Relaxed structures from a DFT study of Br on P's site in InAlP2 (P-4m2)

They can include metastable forms and reference structures, such as a clean host or a free molecule. Learned potentials proposed many of the starting structures, and made any amorphous part.

A periodic cell (Al12BrIn12P23, charge +2), relaxed in r2SCAN:
48
Lattice="-4.0164 -8.0328 -5.6938 4.0164 -8.0328 5.6938 -8.0328 4.0164 5.6938" pbc="T T T"
Al -6.291 -6.013 -2.66
P -2.067 -12.032 -1.579
P -6.03 -8.034 -1.526
P -2.012 -8.038 -1.521
P -6.022 -3.991 -1.522
P -2.008 -3.983 -1.519
In -4.046 -12.005 0.011
In -8.05 -8.026 0.029
In -4.022 -8 0.032
In 0.019 -7.997 0.029
In -8.027 -4.016 0.049
In -4.013 -4.013 0.041
P -7.99 -1.983 1.549
Br 0.002 -14.045 1.578
P -4.023 -10.018 1.557
P -0.021 -10.026 1.581
P -8.021 -6.018 1.574
P -4.004 -6.009 1.571
P -0.011 -6.006 1.572
P -4.019 -1.996 1.566
P -0.009 -1.988 1.575
Al -6.033 -10.024 2.827
Al -10.031 -5.996 2.828
Al -6.004 -5.993 2.849
Al -2.045 -10.025 2.862
Al -2.008 -6.008 2.873
Al -6.002 -1.996 2.88
Al -2.032 -1.998 2.856
Al -9.777 -1.994 3.045
P -5.97 -12.03 4.123
P -5.977 -8.024 4.127
P -2.009 -8.023 4.146
P 1.953 -8.018 4.111
P -2.014 -3.996 4.145
P -6.026 -4.006 4.158
P -6.02 0.022 4.152
In -8.04 -7.713 5.465
In -8.036 3.729 5.461
In -0.022 -8.051 5.707
In -3.993 -7.994 5.714
In -4.014 -3.999 5.696
In -8.008 0.001 5.72
P -0.033 -6.012 7.214
P -4.024 -5.999 7.254
P -4.018 -2.001 7.253
Al -6.022 -6.026 8.523
Al -2.019 -6.025 8.534
Al -6.02 -1.991 8.514

A periodic cell (Al12BrIn12P23), relaxed in r2SCAN:
48
Lattice="-4.0164 -8.0328 -5.6938 4.0164 -8.0328 5.6938 -8.0328 4.0164 5.6938" pbc="T T T"
Br -3.977 -5.953 -3.239
Al -2.064 -9.939 -2.906
Al -6.343 -6.005 -2.506
P -2.107 -12.012 -1.739
P -6.084 -8.064 -1.43
P -1.928 -8.076 -1.432
P -6.111 -3.936 -1.424
P -1.941 -3.9 -1.415
In -3.983 -12.038 -0.059
In -3.998 -7.999 0.028
In -4.023 -3.985 0.043
In -8.142 -3.963 0.077
In 0.058 -3.794 0.104
P 0 -10.374 1.426
P -0.045 -6.005 1.439
P -3.968 -10.055 1.495
P -0.017 -1.635 1.46
P -8.053 -5.991 1.571
P -4.02 -5.997 1.561
P -4.025 -1.968 1.581
P -8.036 -1.945 1.6
Al -1.967 -10.089 2.789
Al -5.958 -10.049 2.78
Al -6.028 -6.004 2.842
Al -1.988 -6.014 2.817
Al 1.911 -6.035 2.753
Al -1.98 -1.935 2.815
Al -6.018 -1.982 2.893
Al -9.686 -1.965 3.27
P 1.893 -8.08 3.963
P -5.989 -12.048 4.061
P -1.983 -8.055 4.079
P -5.973 -8.042 4.052
P -1.979 -3.984 4.083
P -6.016 -4.013 4.15
P -6.023 0.041 4.164
In -8.113 -11.547 5.39
In -8.092 -8.521 5.382
In -4.001 -8.022 5.634
In 0.017 -8.06 5.651
In -3.976 -4.001 5.655
In -7.96 -4.185 5.787
In -4.074 -0.016 5.787
P -3.998 -6.031 7.192
P 0.026 -6.025 7.205
P -4.026 -2.041 7.267
Al -6.052 -6.098 8.434
Al -2.002 -6.026 8.504

A periodic cell (Al12BrIn12P23, charge +1, atomic moments summing to 0.3 μB), relaxed in r2SCAN:
48
Lattice="-4.0164 -8.0328 -5.6938 4.0164 -8.0328 5.6938 -8.0328 4.0164 5.6938" pbc="T T T"
Al -6.257 -6.012 -2.688
P -2.052 -12.034 -1.59
P -6.02 -8.026 -1.523
P -1.986 -8.033 -1.512
P -6.019 -3.996 -1.522
P -1.987 -3.982 -1.51
In -4.027 -12.018 0.005
In -8.04 -8.02 0.024
In -4.006 -7.999 0.027
In -8.03 -4.007 0.036
In -4.004 -4.011 0.034
Br 0.012 -14.045 1.614
P -4.019 -10.023 1.553
P -0.014 -10.035 1.59
P -8.017 -6.011 1.568
P -3.995 -6.007 1.573
P 0.001 -6.005 1.568
P -7.972 -1.985 1.552
P -4 -1.991 1.565
P 0.006 -1.983 1.587
Al -6.029 -10.024 2.827
Al -10.015 -5.993 2.841
Al -6.005 -5.994 2.847
Al -2.038 -10.03 2.862
Al -1.994 -6.01 2.868
Al -5.991 -1.994 2.876
Al -2.013 -1.992 2.859
Al -9.751 -1.99 3.051
P -5.975 -12.035 4.11
P -5.982 -8.019 4.117
P -2.004 -8.024 4.147
P 1.966 -8.027 4.103
P -2.004 -3.998 4.145
P -6.022 -4.005 4.155
P -6.014 0.022 4.15
In -8.037 -7.714 5.477
In -8.031 3.722 5.469
In -4 -8.007 5.707
In -0.006 -8.04 5.7
In -8 -3.992 5.737
In -4.01 -4.001 5.693
In -7.995 0.011 5.732
P -4.021 -6.004 7.246
P -0.027 -6.014 7.219
P -4.014 -2 7.249
Al -6.012 -6.03 8.528
Al -2.019 -6.025 8.532
Al -6.016 -1.997 8.518

A periodic cell (Al24BrIn24P47, charge +2), relaxed in r2SCAN:
96
Lattice="0 8.0328 11.3876 8.0328 -12.0491 0 8.0328 12.0491 0" pbc="T T T"
In 4.059 -0.032 0.006
In 12.012 -0.031 0.004
In 4.056 4.044 0.008
In 12.016 4.043 0.007
P 12.043 -2.02 1.549
P 4.064 2.006 1.522
P 8.033 2.003 1.542
P 12.007 2.005 1.525
P 12.04 6.03 1.549
Br 8.04 -10.044 1.565
P 8.034 -6.021 1.57
P 4.028 -2.019 1.552
P 8.037 -2.005 1.555
P 4.033 6.029 1.552
P 8.037 6.016 1.55
P 8.032 10.033 1.574
Al 5.997 -6.019 2.839
Al 10.07 -6.018 2.837
Al 6.032 -2.016 2.849
Al 6.036 6.027 2.85
Al 5.997 10.032 2.844
Al 10.068 10.031 2.842
Al 10.039 -2.014 2.85
Al 6.056 2.005 2.861
Al 10.011 2.005 2.857
Al 10.036 6.025 2.851
Al 2.282 2.006 3.028
Al 13.794 2.005 3.023
P 6.026 -4.024 4.139
P 10.046 -4.026 4.137
P 6.03 -0.008 4.14
P 10.045 -0.005 4.14
P 6.035 4.017 4.136
P 10.039 4.014 4.138
P 6.032 8.035 4.139
P 10.039 8.035 4.138
P 2.009 -0.02 4.161
P 14.063 -0.018 4.163
P 2.012 4.035 4.159
P 14.065 4.031 4.158
In 8.036 -4.027 5.679
In 4.045 -0.006 5.71
In 8.037 0.004 5.687
In 12.027 -0.011 5.714
In 4.051 4.022 5.703
In 8.038 4.018 5.696
In 12.024 4.024 5.701
In 4.022 8.03 5.683
In 8.035 8.032 5.694
In 12.047 8.027 5.683
In 8.037 12.057 5.731
In 8.038 16.051 5.726
P 8.038 -6.022 7.243
P 8.032 -2.017 7.224
P 4.01 2.011 7.238
P 8.038 2.003 7.242
P 12.064 2.012 7.234
P 4.034 6.025 7.235
P 8.035 6.025 7.237
P 12.041 6.023 7.237
P 4.023 10.028 7.243
P 8.034 10.036 7.244
P 12.045 10.032 7.237
P 8.035 14.056 7.262
Al 6.028 -2.012 8.498
Al 10.034 -2.013 8.498
Al 6.017 2.028 8.513
Al 10.058 2.028 8.514
Al 2.029 6.001 8.512
Al 6.036 6.018 8.538
Al 10.033 6.019 8.535
Al 14.044 5.999 8.512
Al 6.029 10.037 8.541
Al 10.039 10.037 8.538
Al 10.045 14.06 8.548
Al 6.024 14.06 8.55
P 5.968 -0.007 9.804
P 10.106 -0.008 9.803
P 2.017 4.019 9.838
P 6.03 4.011 9.836
P 10.045 4.011 9.835
P 14.06 4.019 9.841
P 2.071 8.033 9.806
P 6.039 8.027 9.829
P 10.034 8.027 9.825
P 14 8.032 9.804
P 6.036 12.046 9.83
P 10.039 12.046 9.827
In 8.036 0.316 11.141
In 8.035 19.761 11.143
In 4.025 4.016 11.38
In 8.038 4.048 11.384
In 12.051 4.013 11.38
In 8.037 8.03 11.386
In 8.038 12.045 11.386
In 8.039 16.033 11.385

A periodic cell (Al24BrIn24P47), relaxed in r2SCAN:
96
Lattice="0 8.0328 11.3876 8.0328 -12.0491 0 8.0328 12.0491 0" pbc="T T T"
In 4.011 -4.012 0.012
In 12.036 -4.013 0.01
In 3.995 -0.018 0.024
In 12.049 -0.019 0.021
In 3.99 4.03 0.012
In 12.055 4.031 0.011
In 8.021 4.053 0.009
In 8.023 8.22 0.041
In 8.024 -4.186 0.064
In 8.022 -0.037 0.051
P 8.021 -6.345 1.45
P 8.02 6.106 1.517
P 8.018 10.361 1.463
P 8.021 -2.09 1.558
P 4.006 -2.011 1.577
P 12.036 -2.012 1.574
P 4.019 2.01 1.578
P 8.024 2.016 1.555
P 12.031 2.009 1.576
P 4.002 6.026 1.563
P 12.041 6.026 1.563
Br 8.027 -10.004 2.495
Al 6.05 -6.076 2.807
Al 9.991 -6.078 2.806
Al 6.028 6.043 2.836
Al 10.011 6.043 2.834
Al 6.045 10.094 2.813
Al 9.992 10.094 2.811
Al 6.021 -2.031 2.865
Al 10.019 -2.032 2.865
Al 6.04 2.01 2.872
Al 10.007 2.008 2.87
Al 2.342 2.016 3.229
Al 13.706 2.016 3.228
P 6.032 -4.06 4.123
P 10.006 -4.063 4.122
P 6.036 4.032 4.144
P 10.013 4.031 4.139
P 6.042 8.064 4.104
P 9.996 8.063 4.102
P 6.03 -0.009 4.157
P 10.021 -0.01 4.157
P 2.066 -0.056 4.271
P 13.981 -0.057 4.274
P 2.076 4.087 4.283
P 13.975 4.089 4.281
In 4.018 8.013 5.64
In 12.019 8.012 5.639
In 8.019 -4.022 5.707
In 8.025 -0.009 5.726
In 8.026 4.026 5.715
In 8.019 8.035 5.697
In 4.079 -0.025 5.782
In 11.969 -0.027 5.787
In 4.1 4.069 5.78
In 11.95 4.066 5.773
In 8.024 12.055 5.751
In 8.025 16.067 5.75
P 4.026 9.984 7.237
P 12.01 9.986 7.232
P 8.021 -6.017 7.275
P 8.02 -2.021 7.27
P 4.011 2.026 7.267
P 8.022 2.015 7.257
P 12.03 2.027 7.269
P 8.021 6.037 7.265
P 4.048 6.069 7.283
P 11.993 6.063 7.279
P 8.02 10.027 7.268
P 8.02 14.058 7.29
Al 5.957 -2.034 8.515
Al 10.078 -2.036 8.522
Al 2.015 6.014 8.546
Al 14.022 6.013 8.54
Al 6.011 2.029 8.556
Al 10.028 2.027 8.556
Al 6.036 6.044 8.595
Al 10.004 6.041 8.593
Al 6.014 10.031 8.562
Al 10.021 10.03 8.562
Al 6.005 14.062 8.578
Al 10.034 14.062 8.577
P 5.953 -0.003 9.769
P 10.091 -0.002 9.772
P 2.052 8.011 9.802
P 13.987 8.013 9.791
P 1.995 4.026 9.861
P 6.033 4.017 9.869
P 10.014 4.015 9.869
P 14.052 4.028 9.859
P 6.024 8.048 9.886
P 10.019 8.045 9.886
P 6.007 12.04 9.854
P 10.037 12.041 9.855
In 8.02 -0.517 11.147
In 8.016 -3.514 11.173

A periodic cell (Al24BrIn24P47, charge +1, atomic moments summing to 0.2 μB), relaxed in r2SCAN:
96
Lattice="0 8.0328 11.3876 8.0328 -12.0491 0 8.0328 12.0491 0" pbc="T T T"
In 4.053 -0.021 0.003
In 8.037 -0.001 0.002
In 12.023 -0.018 0.002
In 4.052 4.037 0.004
In 12.024 4.036 0.005
P 4.062 2.008 1.532
P 8.036 2.007 1.541
P 12.013 2.008 1.535
P 8.037 6.02 1.548
P 12.044 6.03 1.549
Br 8.025 -10.035 1.625
P 8.036 -6.023 1.565
P 4.028 -2.012 1.553
P 8.036 -2.005 1.556
P 12.045 -2.013 1.551
P 4.032 6.029 1.551
P 8.033 10.04 1.567
Al 6.006 -6.019 2.844
Al 10.065 -6.019 2.84
Al 10.037 6.026 2.849
Al 6.007 10.037 2.848
Al 10.062 10.036 2.844
Al 6.031 -2.012 2.854
Al 10.04 -2.013 2.853
Al 6.055 2.006 2.86
Al 10.017 2.006 2.857
Al 6.036 6.028 2.851
Al 2.282 2.01 3.043
Al 13.802 2.01 3.039
P 6.028 -4.022 4.141
P 10.047 -4.024 4.139
P 6.032 -0.005 4.143
P 10.044 -0.004 4.141
P 6.036 4.018 4.136
P 10.036 4.017 4.134
P 6.031 8.036 4.138
P 10.04 8.036 4.138
P 2.019 -0.021 4.168
P 14.06 -0.019 4.17
P 2.022 4.039 4.164
P 14.061 4.041 4.166
In 8.038 -4.025 5.683
In 4.047 -0.003 5.714
In 8.04 0.002 5.691
In 12.032 -0.008 5.71
In 0.008 4.019 5.715
In 4.051 4.027 5.703
In 8.038 4.015 5.696
In 12.027 4.026 5.692
In 4.024 8.032 5.686
In 8.036 8.034 5.692
In 12.048 8.025 5.684
In 8.04 12.055 5.721
P 8.035 -2.015 7.239
P 4.016 2.016 7.24
P 8.04 2.003 7.246
P 12.059 2.016 7.23
P 4.03 6.029 7.239
P 8.036 6.025 7.239
P 12.044 6.022 7.238
P 4.024 10.03 7.246
P 8.033 10.037 7.245
P 12.044 10.03 7.24
P 8.037 -6.017 7.25
P 8.034 14.062 7.253
Al 6.024 -2.012 8.512
Al 10.044 -2.014 8.515
Al 6.023 2.028 8.527
Al 10.056 2.026 8.525
Al 2.023 6.009 8.527
Al 6.032 6.023 8.54
Al 10.04 6.022 8.538
Al 14.048 6.005 8.525
Al 6.027 10.038 8.546
Al 10.038 10.038 8.543
Al 6.021 14.063 8.545
Al 10.046 14.062 8.544
P 5.97 -0.002 9.802
P 10.11 -0.003 9.8
P 2.016 4.018 9.837
P 6.032 4.018 9.84
P 10.046 4.016 9.835
P 14.061 4.016 9.841
P 2.074 8.03 9.806
P 6.04 8.028 9.832
P 10.036 8.03 9.83
P 14 8.03 9.8
P 6.037 12.051 9.828
P 10.042 12.05 9.826
In 8.04 0.312 11.13
In 8.036 19.771 11.129
In 4.024 4.019 11.381
In 8.043 4.035 11.385
In 12.053 4.017 11.381
In 8.04 12.048 11.385
In 8.039 16.052 11.383

A periodic cell (Al12BrIn12P23, charge +2), relaxed in HSE06:
48
Lattice="-4.0164 -8.0328 -5.6938 4.0164 -8.0328 5.6938 -8.0328 4.0164 5.6938" pbc="T T T"
Al -6.29 -6.013 -2.656
P -2.074 -12.031 -1.578
P -6.016 -8.037 -1.52
P -2.014 -8.035 -1.515
P -6.02 -3.984 -1.522
P -2.014 -3.98 -1.518
In -4.047 -12.003 0.014
In -8.045 -8.026 0.018
In -4.018 -7.991 0.039
In 0.018 -8.004 0.033
In -8.021 -4.02 0.048
In -4.016 -4.024 0.038
In 0.016 -4.014 0.031
P -7.987 -1.986 1.541
Br -0.004 -14.041 1.586
P -4.039 -10.013 1.553
P -0.023 -10.034 1.58
P -8.018 -6.025 1.563
P -4.006 -6.006 1.577
P -0.001 -6.009 1.571
P -4.022 -2.007 1.551
P -0.011 -1.982 1.579
Al -6.046 -10.022 2.831
Al -10.025 -5.992 2.828
Al -2.054 -10.02 2.855
Al -6.007 -5.992 2.854
Al -2.003 -6.009 2.871
Al -6 -1.996 2.878
Al -2.041 -2 2.855
Al -9.78 -1.992 3.039
P -5.961 -12.029 4.128
P -5.968 -8.023 4.134
P 1.946 -8.027 4.116
P -2.011 -3.998 4.149
P -2.01 -8.023 4.152
P -6.031 -4.002 4.163
P -6.028 0.016 4.163
In -8.039 -7.717 5.46
In -8.034 3.736 5.459
In -0.025 -8.05 5.711
In -3.991 -7.991 5.718
In -4.016 -3.998 5.689
P -4.01 -5.992 7.247
P -0.032 -6.009 7.209
P -4.02 -1.999 7.234
Al -6.015 -6.028 8.512
Al -2.011 -6.029 8.541
Al -6.01 -1.996 8.52

A periodic cell (Al12BrIn12P23, charge +1, net moment 1 μB), relaxed in HSE06:
48
Lattice="-4.0164 -8.0328 -5.6938 4.0164 -8.0328 5.6938 -8.0328 4.0164 5.6938" pbc="T T T"
Al -6.251 -6.014 -2.687
P -2.059 -12.034 -1.584
P -6.015 -8.029 -1.517
P -1.989 -8.032 -1.504
P -6.02 -3.994 -1.518
P -1.99 -3.984 -1.506
In -4.03 -12.019 0.01
In -8.039 -8.023 0.02
In -4.007 -7.988 0.031
In -8.027 -4.009 0.039
In -4.005 -4.02 0.031
P -4.025 -10.017 1.544
P -7.974 -1.982 1.545
Br 0.01 -14.042 1.603
P -0.011 -10.037 1.594
P -8.01 -6.018 1.561
P -3.996 -6.003 1.578
P 0.001 -6.01 1.559
P -4.006 -2.002 1.553
P 0.012 -1.979 1.591
Al -6.035 -10.026 2.822
Al -10.007 -5.992 2.844
Al -2.042 -10.03 2.858
Al -6.005 -5.995 2.856
Al -1.992 -6.008 2.87
Al -5.992 -1.991 2.875
Al -2.019 -1.99 2.853
Al -9.759 -1.992 3.045
P -5.969 -12.032 4.117
P -5.976 -8.026 4.122
P -2.001 -8.025 4.15
P 1.957 -8.024 4.106
P -2.001 -3.994 4.147
P -6.02 -4.001 4.16
P -6.02 0.021 4.16
In -8.036 -7.706 5.471
In -8.033 3.717 5.464
In -3.995 -8.002 5.707
In -0.008 -8.04 5.705
In -7.999 -4 5.736
In -4.007 -4.001 5.689
In -8.001 0.015 5.735
P -4.014 -6 7.241
P -0.025 -6.013 7.218
P -4.018 -2.002 7.236
Al -6.005 -6.03 8.529
Al -2.016 -6.024 8.538
Al -6.016 -1.995 8.516

A periodic cell (Al12BrIn12P23), relaxed in HSE06:
48
Lattice="-4.0164 -8.0328 -5.6938 4.0164 -8.0328 5.6938 -8.0328 4.0164 5.6938" pbc="T T T"
Br -3.989 -5.958 -3.232
Al -2.071 -9.942 -2.91
Al -6.351 -6.001 -2.506
P -2.095 -12.012 -1.733
P -6.084 -8.068 -1.434
P -1.924 -8.075 -1.432
P -6.102 -3.927 -1.427
P -1.937 -3.9 -1.41
In -3.978 -12.036 -0.058
In -3.997 -7.996 0.024
In -4.019 -3.986 0.041
In 0.065 -8.221 0.111
In -8.135 -3.972 0.075
In 0.053 -3.782 0.124
P 0.004 -10.412 1.414
P -0.042 -6.009 1.42
P -0.012 -1.603 1.445
P -3.967 -10.048 1.494
P -8.055 -6 1.568
P -4.01 -5.996 1.558
P -4.016 -1.97 1.572
P -8.034 -1.947 1.588
Al -1.954 -10.08 2.781
Al -5.96 -10.047 2.786
Al -6.024 -5.996 2.839
Al -1.978 -6.016 2.818
Al 1.906 -6.037 2.756
Al -1.967 -1.942 2.807
Al -6.014 -1.985 2.887
Al -9.692 -1.963 3.258
P 1.903 -8.083 3.969
P -5.993 -12.049 4.07
P -1.991 -8.054 4.093
P -5.976 -8.034 4.055
P -1.98 -3.986 4.094
P -6.029 -4.01 4.163
P -6.041 0.034 4.173
In -8.113 -11.526 5.387
In -8.089 -8.535 5.376
In 0.021 -8.06 5.648
In -4.009 -8.01 5.642
In -3.982 -3.999 5.658
In -4.079 -0.022 5.781
P -4 -6.02 7.199
P 0.021 -6.028 7.195
P -4.03 -2.042 7.27
Al -6.06 -6.1 8.432
Al -2 -6.03 8.51

A periodic cell (Al12BrIn12P23, charge +1, net moment 1 μB), relaxed in HSE06:
48
Lattice="-4.0164 -8.0328 -5.6938 4.0164 -8.0328 5.6938 -8.0328 4.0164 5.6938" pbc="T T T"
Br -4.01 -5.857 -3.737
Al -6.287 -5.994 -2.595
P -2.098 -12.045 -1.64
P -1.985 -8.052 -1.485
P -6.035 -8.042 -1.492
P -6.065 -3.956 -1.461
P -1.975 -3.945 -1.46
In -4.03 -12.032 -0.001
In -4.011 -8.001 0.034
In -4.017 -4.006 0.041
In 0.034 -8.048 0.057
In -8.087 -4.001 0.063
In 0.042 -3.91 0.066
P -0.014 -10.128 1.524
P -4.014 -10.033 1.531
P -0.021 -5.99 1.516
P -0.008 -1.84 1.516
P -8.036 -6.023 1.568
P -4.007 -6.007 1.568
P -8.022 -1.978 1.574
P -4.018 -1.992 1.564
Al -6.019 -10.065 2.813
Al -2.028 -10.043 2.839
Al -10.064 -5.977 2.809
Al -6.015 -6.006 2.844
Al -2.001 -1.978 2.833
Al -1.996 -6.013 2.855
Al -6.008 -2.003 2.879
Al -9.771 -1.971 3.136
P 1.92 -8.07 4.027
P -5.96 -12.074 4.075
P -5.967 -8.05 4.098
P -2.001 -8.036 4.134
P -1.999 -3.994 4.127
P -6.028 -4.018 4.159
P -6.024 0.008 4.162
In -8.063 -7.878 5.423
In 0.011 -8.06 5.676
In -3.994 -8.017 5.693
In -4.002 -4.009 5.675
In -4.04 -0.009 5.732
P -3.999 -6.018 7.219
P 0.008 -6.034 7.205
P -4.024 -2.023 7.243
Al -6.016 -6.062 8.482
Al -1.997 -6.052 8.518
Al -6.054 -2.029 8.488
In -4.046 -3.972 11.148

A periodic cell (Al12BrIn12P23, charge +2), relaxed in DD-RSH-CAM:
48
Lattice="-4.0164 -8.0328 -5.6938 4.0164 -8.0328 5.6938 -8.0328 4.0164 5.6938" pbc="T T T"
Al -6.287 -6.013 -2.661
P -2.074 -12.031 -1.583
P -6.014 -8.036 -1.528
P -2.015 -8.035 -1.522
P -6.018 -3.985 -1.529
P -2.015 -3.98 -1.525
In -4.047 -12.002 0.014
In -8.043 -8.026 0.017
In -4.018 -7.99 0.039
In 0.016 -8.006 0.034
In -8.019 -4.021 0.047
In -4.016 -4.025 0.038
In 0.015 -4.012 0.032
P -7.988 -1.986 1.545
Br -0.005 -14.041 1.587
P -4.04 -10.012 1.559
P -0.024 -10.039 1.587
P -8.017 -6.026 1.569
P -4.006 -6.007 1.585
P -0.001 -6.009 1.577
P -4.024 -2.007 1.558
P -0.011 -1.977 1.585
Al -6.047 -10.022 2.832
Al -10.025 -5.993 2.828
Al -2.055 -10.021 2.855
Al -6.007 -5.993 2.856
Al -2.003 -6.009 2.872
Al -6.001 -1.995 2.879
Al -2.041 -1.999 2.855
Al -9.784 -1.992 3.035
P -5.959 -12.028 4.123
P -5.967 -8.024 4.129
P -2.01 -8.024 4.145
P 1.946 -8.026 4.111
P -2.01 -3.998 4.143
P -6.033 -4.002 4.158
P -6.029 0.017 4.157
In -8.039 -7.729 5.466
In -8.034 3.748 5.465
In -0.024 -8.051 5.71
In -3.99 -7.99 5.718
In -4.016 -3.998 5.688
P -0.033 -6.009 7.213
P -4.02 -1.999 7.239
P -4.009 -5.991 7.253
Al -6.015 -6.028 8.513
Al -2.011 -6.028 8.542
Al -6.01 -1.996 8.52

A periodic cell (Al12BrIn12P23, charge +1, net moment 1 μB), relaxed in DD-RSH-CAM:
48
Lattice="-4.0164 -8.0328 -5.6938 4.0164 -8.0328 5.6938 -8.0328 4.0164 5.6938" pbc="T T T"
Al -6.249 -6.014 -2.691
P -2.06 -12.037 -1.588
P -6.012 -8.028 -1.525
P -1.992 -8.032 -1.512
P -6.016 -3.995 -1.525
P -1.993 -3.984 -1.514
In -4.031 -12.018 0.01
In -8.037 -8.022 0.018
In -4.007 -7.987 0.032
In -8.024 -4.011 0.039
In -4.005 -4.021 0.033
P -4.026 -10.016 1.55
P -7.974 -1.983 1.547
Br 0.009 -14.043 1.599
P -0.011 -10.04 1.604
P -8.009 -6.02 1.567
P -3.997 -6.003 1.586
P 0.001 -6.01 1.564
P -4.008 -2.002 1.56
P 0.012 -1.977 1.601
Al -6.036 -10.026 2.822
Al -10.005 -5.994 2.846
Al -2.044 -10.031 2.859
Al -6.006 -5.997 2.858
Al -1.992 -6.008 2.871
Al -5.993 -1.992 2.876
Al -2.02 -1.99 2.854
Al -9.762 -1.992 3.041
P -5.966 -12.029 4.113
P -5.973 -8.028 4.118
P -2.001 -8.025 4.143
P 1.956 -8.021 4.103
P -2 -3.994 4.141
P -6.021 -4.002 4.154
P -6.02 0.022 4.154
In -8.035 -7.71 5.474
In -8.033 3.721 5.466
In -3.994 -8.001 5.708
In -0.009 -8.04 5.706
In -8.001 -4.003 5.736
In -4.007 -4.001 5.688
In -8.002 0.018 5.734
P -4.013 -5.999 7.248
P -0.026 -6.012 7.223
P -4.019 -2.002 7.239
Al -6.003 -6.028 8.532
Al -2.016 -6.023 8.54
Al -6.016 -1.995 8.516

A periodic cell (Al12BrIn12P23), relaxed in DD-RSH-CAM with forces of up to 0.10 eV/Å left:
48
Lattice="-4.0164 -8.0328 -5.6938 4.0164 -8.0328 5.6938 -8.0328 4.0164 5.6938" pbc="T T T"
Br -3.99 -5.957 -3.234
Al -2.07 -9.94 -2.911
Al -6.348 -6.001 -2.508
P -2.093 -12.01 -1.739
P -6.084 -8.068 -1.44
P -1.923 -8.074 -1.438
P -6.103 -3.927 -1.433
P -1.936 -3.9 -1.415
In -3.976 -12.035 -0.058
In -3.997 -7.994 0.023
In -4.019 -3.986 0.04
In 0.065 -8.225 0.114
In -8.137 -3.972 0.075
In 0.054 -3.778 0.126
P 0.004 -10.418 1.419
P -0.043 -6.009 1.422
P -3.968 -10.048 1.5
P -0.013 -1.597 1.451
P -8.055 -6.001 1.574
P -4.01 -5.995 1.565
P -4.016 -1.972 1.577
P -8.034 -1.945 1.592
Al -1.954 -10.08 2.781
Al -5.96 -10.047 2.789
Al -6.024 -5.995 2.84
Al -1.977 -6.016 2.818
Al 1.905 -6.037 2.758
Al -1.967 -1.942 2.807
Al -6.014 -1.985 2.886
Al -9.695 -1.963 3.255
P 1.905 -8.086 3.963
P -5.997 -12.051 4.065
P -1.99 -8.055 4.087
P -5.979 -8.032 4.051
P -1.979 -3.985 4.088
P -6.03 -4.009 4.159
P -6.041 0.034 4.168
In -8.115 -11.529 5.393
In -8.09 -8.533 5.382
In 0.023 -8.061 5.648
In -4.009 -8.009 5.641
In -3.981 -3.998 5.657
In -4.08 -0.024 5.782
P -4 -6.019 7.204
P 0.022 -6.029 7.199
P -4.031 -2.044 7.279
Al -6.06 -6.101 8.431
Al -1.999 -6.031 8.509

A periodic cell (Al12BrIn12P23, charge +1, net moment 1 μB), relaxed in DD-RSH-CAM:
48
Lattice="-4.0164 -8.0328 -5.6938 4.0164 -8.0328 5.6938 -8.0328 4.0164 5.6938" pbc="T T T"
Br -4.01 -5.867 -3.736
Al -6.284 -5.995 -2.598
P -2.099 -12.044 -1.647
P -1.985 -8.051 -1.491
P -6.033 -8.042 -1.498
P -6.065 -3.957 -1.468
P -1.975 -3.945 -1.467
In -4.029 -12.031 -0.001
In -4.01 -7.999 0.034
In -4.017 -4.007 0.041
In 0.034 -8.051 0.06
In -8.086 -4.001 0.064
In 0.042 -3.905 0.067
P -0.014 -10.136 1.529
P -4.015 -10.033 1.537
P -0.022 -5.988 1.519
P -0.009 -1.83 1.523
P -8.035 -6.024 1.573
P -4.006 -6.006 1.575
P -8.022 -1.977 1.579
P -4.019 -1.993 1.569
Al -6.02 -10.064 2.815
Al -2.027 -10.043 2.839
Al -10.063 -5.977 2.809
Al -6.015 -6.006 2.844
Al -2.002 -1.977 2.833
Al -1.995 -6.013 2.856
Al -6.009 -2.003 2.879
Al -9.774 -1.972 3.133
P 1.922 -8.068 4.022
P -5.961 -12.072 4.072
P -5.966 -8.049 4.092
P -2 -8.036 4.128
P -1.998 -3.993 4.121
P -6.029 -4.018 4.154
P -6.025 0.008 4.157
In -8.064 -7.895 5.428
In 0.011 -8.06 5.677
In -3.994 -8.016 5.693
In -4.002 -4.009 5.673
In -4.039 -0.01 5.731
P -3.999 -6.017 7.226
P 0.008 -6.033 7.211
P -4.025 -2.024 7.248
Al -6.015 -6.061 8.482
Al -1.997 -6.051 8.52
Al -6.055 -2.027 8.487
In -4.046 -3.963 11.152
